Calculated properties

rhombohedral AlAg4 [No. 166], (10-11)-oriented surface, 7.5 Å film; DFT-r2SCAN; calculated energy band gap: 0.00 eV
orthorhombic AlIn2As2Sb [No. 44], tellurium incorporated on the arsenic sublattice (next to 2 Al and 2 In), 25% Te; DFT-r2SCAN; unit-cell parameter a: 4.543 Å; lattice parameter b: 4.376 Å; c-axis length: 18.41 Å; average distance from the impurity site to the 4 nearest atoms: 2.856 Å; change in cell volume per atom: 6.357 %
orthorhombic In2YN3 [No. 71], (001)-oriented surface, 5.0 Å film; DFT-PBE; average nearest-neighbor distance ⟨dNN⟩: 2.345 Å; film thickness measured between the outermost atomic centers: 3.313 Å; min. internuclear distance: 2.322 Å
rhombohedral GaInS2 [No. 160], isolated sheet, 2 layers; rev-vdW-DF2 (remark: doubtful); ionization energy: 5.95 eV
Cu [Fm-3m]; DFT (LDA); electronic DOS in a window of about ±0.2 eV centered on the Fermi energy: 0.302 states/eV per atom; mean carrier speed at the Fermi energy: 11.02 10⁵ m/s
tetragonal SnZrLaKO6 [No. 139]; DFT-PBE (remark: doubtful: the cell and its end members may not have kept one structure); ΔH_mix relative to KLaSn2O6 (P4/mmm) and KLaZr2O6 (P4/mmm): -16.43 meV/atom
rhombohedral Al2InScO6 [No. 146], neutral indium monovacancy, 40-atom cell, from the pure elements; SevenNet-0 (machine-learned potential); ΔEf: 7.15 eV
Zr2CSn MAX phase, (11-20)-oriented surface, 6.7 Å film; DFT-PBEsol; work function: 3.31 eV
hexagonal TaGeC2 [No. 186]; DFT-PBE; electronic DOS in a window of about ±0.2 eV centered on the Fermi energy: 0.306 states/eV per atom
cubic SrF2 [Fm-3m], (111) surface, 16.6 Å film; DFT-PBE (remark: doubtful: it includes the strain energy of another functional's geometry); surface energy: 0.31 J m-2; vs experiment: surface energy = 0.42 J/m² (single crystal, (111) face, cleavage)
L10 PdCo; DFT-PBE; magnetization M: 1.11 μB/atom; vs experiment: PdCo (phase not stated): saturation moment per atom = 1.16 μB
CsCl-type CsH [Pm-3m], (110) surface, 21.8 Å film; DFT-PBEsol; calculated Eg (direct): 2.463 eV; vs experiment: CsH (Fm-3m): band gap = 4.4 eV (at zero pressure)